Calculated properties

crystal; symmetry; system; method; remark; result
hexagonal WS2; P-6m2; -; r2SCAN with spin–orbit coupling; The undoped crystal's own electrons and holes change the coefficient by 10 μV/K or more up to 10¹⁸ per cm³ at 900 K, and the second set's often at heavier doping and lower temperature too. Those values hang on the gap, and on giving electrons and holes the same relaxation time. r2SCAN usually makes a gap too narrow. HSE06 gives these bands a gap of 1.59 eV; "intrinsic conductivity per unit relaxation time (σ/τ) at T = 600 K 7.7e-05 ×10¹⁸ per Ω m s; intrinsic conductivity per unit relaxation time (σ/τ) at T = 900 K 0.0065 ×10¹⁸ per Ω m s"
Sc4Te5S; C2/m; at 300 K; r2SCAN+rVV10; "metallic, and in good metals electrons carry most of the heat; the lattice part leaves out scattering by electrons, so may be too high"; "lattice thermal conductivity (k_L) 2.5 W/(m·K); lattice thermal conductivity without isotope scattering 2.5 W/(m·K); κ_ph with boundary scattering for 100 nm grains 1.7 W/(m·K); lattice component of thermal diffusivity 1.7 mm²/s; isochoric heat capacity per unit volume 1.43 MJ/(m³ K); anharmonic phonon linewidth as a percentage of phonon frequency (weighted by heat capacity) 2.3"
tetragonal BaMg4Ge3; P4/mmm; -; DFT-r2SCAN; -; "barium phonon band centre 85 cm-1; magnesium phonon band centre 217 cm-1; germanium phonon band centre 142 cm-1"
triclinic CaH4P2O8; P-1; electrons in the conduction band; r2SCAN with spin–orbit coupling; -; "maximum PF/τ at 300 K 3.0 ×10¹⁰ W/(m K² s); maximum PF/τ at 600 K 8.3 ×10¹⁰ W/(m K² s); maximum PF/τ at 900 K 15 ×10¹⁰ W/(m K² s)"